Computed values

formula, symmetry, case, functional, calculated smallest valence-to-conduction band gap at the same k-point [eV], observed
GaScIn₂N₄, "C2/m, monoclinic", -, SOGGA, 1.223, -
barium oxide, "P6₃mc, hexagonal", with the lattice vectors of PbO, DD-RSH-CAM, 5.529, "unstrained BaO (NaCl type, Fm-3m): smallest direct gap 3.98 eV (single crystal, 2 K, direct gap at X point)"